Simulation summary

Compound, Space group, Case, Method, Remark, Result
LaGaSi2, No. 164, same cell size and shape as LaAlSi2, optPBE-vdW, -, density of states within about 0.2 eV of the Fermi energy 0.427 states/eV per atom
Ru5Pt3, No. 187, -, SCAN, -, density of states within about 0.2 eV of the Fermi energy 1.046 states/eV per atom
MgZrZn, P4/nmm, +2.4% biaxial strain in the (001) plane, SCAN, -, density of states within about 0.2 eV of the Fermi energy 0.679 states/eV per atom
Mo2RuNi, No. 65, -, LDA, -, density of states within about 0.2 eV of the Fermi energy 0.795 states/eV per atom; average band velocity magnitude at EF 4.223 10⁵ m/s
Ta3Ru, No. 225, -, SCAN+rVV10, -, density of states within about 0.2 eV of the Fermi energy 0.580 states/eV per atom; average band velocity magnitude at EF 5.433 10⁵ m/s
IrSb2, Fm-3m, -, MS0, -, density of states within about 0.2 eV of the Fermi energy 0.454 states/eV per atom; average band velocity magnitude at EF 7.167 10⁵ m/s
Ti2RhPtGe2, No. 187, -, OFR2, -, density of states within about 0.2 eV of the Fermi energy 0.628 states/eV per atom
ordered Zr0.25Ti0.75Zn, No. 99, -, WC, -, density of states within about 0.2 eV of the Fermi energy 0.819 states/eV per atom
ScCo2Ag, No. 123, -, LDA, -, density of states within about 0.2 eV of the Fermi energy 1.050 states/eV per atom; average band velocity magnitude at EF 2.248 10⁵ m/s; spin polarization near the Fermi level -77.57 %; maximum spin magnetic moment on a single atom 0.927 μB
Ti6LiAs2, No. 189, -, mBEEF, -, density of states within about 0.2 eV of the Fermi energy 0.871 states/eV per atom
Na2Fe2OTe2, No. 139, -, PBEsol, -, density of states within about 0.2 eV of the Fermi energy 0.639 states/eV per atom; spin polarization near the Fermi level -28.18 %; Hill shear modulus 18.65 GPa; modulus of elasticity (Hill average) 49.12 GPa; elastic constant C11 78.47 GPa; elastic constant C12 53.70 GPa
Ta2C, No. 162, -, r²SCAN+SOC, -, density of states within about 0.2 eV of the Fermi energy 0.291 states/eV per atom
Ca2Rh3Zn, No. 166, -, AM05+SOC, -, density of states within about 0.2 eV of the Fermi energy 0.839 states/eV per atom
Ta6O, C2/m, at 20 GPa, BEEF-vdW, -, density of states within about 0.2 eV of the Fermi energy 0.501 states/eV per atom
HfZrTa2Ge2, No. 107, -, LDA, -, density of states within about 0.2 eV of the Fermi energy 0.479 states/eV per atom
PrNiSi, No. 129, -, PBEsol+U, -, density of states within about 0.2 eV of the Fermi energy 0.974 states/eV per atom; spin polarization near the Fermi level 22.32 %; maximum spin magnetic moment on a single atom 1.979 μB
Ti2PdSi2, No. 71, -, HSE06, -, density of states within about 0.2 eV of the Fermi energy 0.538 states/eV per atom; Hill shear modulus 92.74 GPa; modulus of elasticity (Hill average) 235.4 GPa; Poisson's ratio from the Hill-averaged bulk and shear moduli 0.269; polycrystalline longitudinal sound velocity 7.117 km/s; polycrystalline transverse sound velocity 3.999 km/s
Al2Cu, No. 47, -, PBEsol, -, density of states within about 0.2 eV of the Fermi energy 0.306 states/eV per atom; directionally averaged bare plasma frequency 8.668 eV; directionally averaged resistivity–mean free path product 8.013 10⁻¹⁶ Ω m²
MoV2TaC4, R3m, -, PBEsol, -, density of states within about 0.2 eV of the Fermi energy 0.445 states/eV per atom; Hill shear modulus 208.8 GPa; modulus of elasticity (Hill average) 517.3 GPa; elastic constant C11 593.4 GPa; elastic constant C12 166.4 GPa; elastic constant C13 221.4 GPa
MgRhCu2, No. 119, -, r²SCAN, -, density of states within about 0.2 eV of the Fermi energy 0.444 states/eV per atom; average band velocity magnitude at EF 5.332 10⁵ m/s; directionally averaged bare plasma frequency 5.380 eV; free-carrier plasma energy in the ab plane 5.161 eV; Drude plasma energy ħω_p along the c axis 5.792 eV; directionally averaged resistivity–mean free path product 10.67 10⁻¹⁶ Ω m²
WRu3, Pm-3m, -, r²SCAN, -, density of states within about 0.2 eV of the Fermi energy 0.850 states/eV per atom; average band velocity magnitude at EF 5.121 10⁵ m/s; directionally averaged bare plasma frequency 7.639 eV; directionally averaged resistivity–mean free path product 5.617 10⁻¹⁶ Ω m²; E − E(P63/mmc) 40.02 meV atom⁻¹
TiRhCu2, No. 139, -, PBEsol+SOC, -, density of states within about 0.2 eV of the Fermi energy 0.406 states/eV per atom; average band velocity magnitude at EF 3.965 10⁵ m/s
MnP-type PtSi, -, "(100)-plane biaxial strain: +3%, cell clamped out of plane", HSE06, -, density of states within about 0.2 eV of the Fermi energy 0.186 states/eV per atom; strain energy per atom 34.98 meV atom⁻¹; average in-plane stress (tensile positive) 11.57 GPa
SnReS3Se, No. 156, -, rVV10, -, density of states within about 0.2 eV of the Fermi energy 0.441 states/eV per atom; elastic constant C11 129.5 GPa; elastic constant C12 79.57 GPa; elastic constant C13 13.34 GPa; elastic constant C33 53.33 GPa; elastic constant C44 -16.31 GPa
TiNiSi4, No. 123, +1.6% (100) biaxial strain, r²SCAN, -, density of states within about 0.2 eV of the Fermi energy 0.351 states/eV per atom; directionally averaged bare plasma frequency 3.958 eV; directionally averaged resistivity–mean free path product 16.54 10⁻¹⁶ Ω m²; strain energy per atom 6.976 meV atom⁻¹; average in-plane stress (tensile positive) 4.734 GPa
Ir2PdGe3, No. 123, -, vdW-DF3-opt2, -, density of states within about 0.2 eV of the Fermi energy 0.751 states/eV per atom
LaAs2, P21/m, -, LDA, doubtful, density of states within about 0.2 eV of the Fermi energy 0.435 states/eV per atom
Mg2RhAu4, No. 139, -, r²SCAN, -, density of states within about 0.2 eV of the Fermi energy 0.315 states/eV per atom
Mn5Si, R32, -, TM, -, density of states within about 0.2 eV of the Fermi energy 1.275 states/eV per atom; spin polarization near the Fermi level -5.26 %; maximum spin magnetic moment on a single atom 1.271 μB
MoC, Cmcm, at 8 GPa, LDA (VWN), -, density of states within about 0.2 eV of the Fermi energy 0.485 states/eV per atom; average band velocity magnitude at EF 5.917 10⁵ m/s
CuTaGe, No. 139, -, r²SCAN+SOC, -, density of states within about 0.2 eV of the Fermi energy 0.225 states/eV per atom
MoRh, No. 123, -, PBEsol, -, density of states within about 0.2 eV of the Fermi energy 0.513 states/eV per atom; average band velocity magnitude at EF 7.322 10⁵ m/s; Hill shear modulus 159.9 GPa; modulus of elasticity (Hill average) 406.8 GPa; elastic constant C11 586.0 GPa; elastic constant C12 100.9 GPa